ωB97X-D3(BJ) gives the saddle point for the gas-phase ZrHF3 + SiH4 → ZrH2F2 + SiH3F ligand-exchange reaction (S = 0 pathway) a distance between the Si and F atoms of the bond being made of 1.80 Å and a Mayer bond order of the incipient Si···F bond of 0.66.
B3LYP-D4/C-PCM gives the third transition state in the aqueous cleavage of the Si-F bond of Si(SiH3)3-F (a cluster model of silicon after a halogen's etch) by water (2 further explicit waters, in pure water, associative path; at this point: Si-F breaks and 2 H transfers) a silicon–fluorine separation along the bond to the leaving group of 1.945 Å and a magnitude of the imaginary vibrational frequency of 528 1/cm.
B3LYP-D4/C-PCM predicts that the first transition state in the aqueous cleavage of the Si-F bond of Si(OH)3-F by OH⁻ (6 further explicit waters, etchant at 1 mol/L, associative path; at this point: Si-O forms and H transfer) has a silicon–fluorine separation along the bond to the leaving group of 1.635 Å, a magnitude of the imaginary vibrational frequency of 151 1/cm, an internuclear distance of the nascent Si–O bond of 2.543 Å and an angle between the forming bond and the leaving-group bond of 178 deg.
ωB97X-D3(BJ) gives the product complex of the vapor-phase ligand redistribution RuF5 + SiH(CH3)3 → RuHF4 + SiF(CH3)3 (quartet state) a separation of the silicon and fluorine atoms between which the reaction forms a bond of 1.67 Å and a Mayer bond order (MBO) of the Si–F bond created during the reaction of 0.87.